{"formula": "a-SiO2 slab with 4.1 surface OH per nm²", "case": "Mo(CO)6 adsorbed on a full inhibitor layer of benzotriazole (bound by benzotriazole + OH* → C6H4N3* + H2O; 2.1 per nm²), 1.45 nm² cell", "xc": "r2SCAN+rVV10", "remark": "not checked against measurements; one patch of a glass that a learned potential made; the slab has a lower form", "energy change on adsorption of the intact molecule (negative if bound) [eV]": -0.69}